DFT results

Formula & Case & Theory & Remark & Result \\
\hline
Ta-site W in amorphous Ta$_{4}$N$_{5}$ & averaged over the different sites & RPBE on r2SCAN geometries & not checked against measurements; a learned potential made the glass & formation energy of the substitutional atom, bulk W and Ta references 1.61 eV \\
Zn_W in the outermost atomic layer of W(100) & - & r2SCAN+rVV10 on rescaled rev-vdW-DF2 geometries & the same calculation in rev-vdW-DF2 missed its lab check on pure metals; a whole plane shifted sideways, so it may depend on the slab's size & Zn-for-W substitution energy vs. solid zinc and tungsten -0.81 eV; segregation energy relative to the equivalent site 4.6 Å below the surface (negative if this site is favored) -2.27 eV \\
O_Al in RuAl(110) (Al/Ru-terminated, site depth 4.2 Å) & off-site relaxation of O & BEEF-vdW on rescaled rev-vdW-DF2 geometries & the same calculation in rev-vdW-DF2 missed its lab check on pure metals & E$_{f}$(O_Al) referenced to H$_{2}$O(g) − H$_{2}$(g) and solid Al 4.75 eV \\
O_Co in CoSi$_{2}$(110) (Co/Si-terminated, site depth 1.9 Å) & off-site relaxation of O & BEEF-vdW on rescaled rev-vdW-DF2 geometries & the same calculation in rev-vdW-DF2 missed its lab check on pure metals; metastable, as the impurity lies over 1 eV lower away from the site & O-for-Co replacement energy (reservoirs: gaseous H$_{2}$O minus H$_{2}$, ferromagnetic bulk Co) 1.87 eV; segregation energy relative to the equivalent site 3.8 Å below the surface (negative if this site is favored) -0.05 eV \\